Computed values

| Compound | Space group | Case | Method | Remark | Result |
|---|---|---|---|---|---|
| ScAuIn | P-6m2 | - | r2SCAN meta-GGA | - | length of lattice vector a 4.674 Å; unit-cell edge length c 3.266 Å; theoretical density 9.587 g/cc; ⟨dNN⟩ 2.850 Å; shortest interatomic contact 2.698 Å |
| hexagonal Ti3Sn | - | (10-11)-oriented surface, 6.9 Å thick film | DFT-LDA | doubtful: it includes the strain energy of another functional's geometry | surface energy σ 2.19 J m-2 |
| TaRhSi | Pnma | Ag-for-Rh substitution, Ag doping level: 12.5% | SOGGA11 | - | mean density of states in a window of roughly ±0.4 eV centred on EF 0.398 states/eV per atom |
| Y4N2STe2 | C2/m | (0 1 0)-oriented surface, 7.9 Å thick film | r2SCAN meta-GGA | - | valence band maximum below the vacuum level 4.46 eV |
| AuBiTe | P213 | - | HSE12s | - | mean density of states in a window of roughly ±0.4 eV centred on EF 0.397 states/eV per atom |
| Fe3Ni2Cu | C2 | - | DFT (PBEsol) | - | enthalpy of formation 0.06 eV per atom |
| CaIrGaAl | R3m | - | AM05 | - | mean density of states in a window of roughly ±0.4 eV centred on EF 0.421 states/eV per atom |
| BiMnSe3 | P21/m | (0 1 0)-oriented surface, 3.6 Å thick film | DFT (PBEsol) | - | magnetization M 0.79 Bohr magnetons per atom |
| Pd2Si | P31m | - | MN12-SX | - | mean density of states in a window of roughly ±0.4 eV centred on EF 0.150 states/eV per atom |
| SbSe2 | R-3m | 2D form, thickness 1 layer | r2SCAN+rVV10 | doubtful: it includes the strain energy of another functional's geometry | enthalpy of formation -0.10 eV per atom |
| La6Co2N | C2/m | (1 1 0)-oriented surface, 7.5 Å thick film | HSE06 hybrid DFT | - | calculated Eg 0.00 eV |
| hexagonal MgB2 | - | Zr-for-Mg substitution, Zr doping level: 4.17% | HSEsol | - | mean density of states in a window of roughly ±0.4 eV centred on EF 0.174 states/eV per atom |
| YMn3Al4O12 | Im-3 | Ge-for-Mn substitution, 1 in every 6 substituted | r2SCAN+rVV10 | not the ground state | total spin moment per cell 21 μB; maximum local spin moment 4.490 μB |
| FeCo3Pd3 | Imm2 | - | EAM (force field) | - | minimum optical phonon frequency ω_min at the Γ point (imaginary modes negative) 55.79 cm⁻¹ |
| Mo7Cr | R-3m | Cu-for-Cr substitution, 1 in every 4 substituted | r2SCAN meta-GGA | doubtful | substitutional energy 0.54 eV |
| TiNbMo2 | Fm-3m | - | DFT (PBEsol) | - | mean density of states in a window of roughly ±0.4 eV centred on EF 1.117 states/eV per atom |
| Au12CuIn3 | P4/mmm | neutral Au vacancy defect (site 2 of 5), 32-atom supercell | r2SCAN meta-GGA | - | mean density of states in a window of roughly ±0.4 eV centred on EF 0.317 states/eV per atom |
| In6Al3GaP4As6 | Pm | - | SCAN | doubtful: it includes the strain energy of another functional's geometry | formation energy referenced to the R3m phases of In3Ga2P2As3 and In3Al2P2As3 -2.585 meV per atom |
| TaMoS3Te | P2/m | Sb substituting for Mo, 1 in 4 | rMS-RPBEl | - | mean density of states in a window of roughly ±0.4 eV centred on EF 0.448 states/eV per atom |
| Sr2SnSb2 | P4/mbm | (100) surface, 16.4 Å film | HSE06 hybrid DFT | - | calculated Eg 0.00 eV |
| Pb5ZnS5Te | P1 | neutral H interstitial, 24-atom cell | DFT (PBEsol) | - | calculated largest spacing between adjacent energy levels near the Fermi level 0.724 eV; calculated occupied-unoccupied gap 0.000 eV |
| Sn4S6SeTe | Cm | neutral Se-on-S antisite (site 1 of 4), 24-atom cell | LAK | - | calculated largest spacing between adjacent energy levels near the Fermi level 0.798 eV; calculated occupied-unoccupied gap 0.798 eV |
| ordered Mg0.6Zn0.4 | Immm | (1 0 0)-oriented surface, 4.4 Å thick film | r2SCAN+D3(BJ) | - | calculated Eg 0.00 eV |
| In | P63/m | (0001) surface, 9.8 Å film | DFT (PBEsol) | - | mean density of states in a window of roughly ±0.2 eV centred on EF 0.593 states/eV per atom |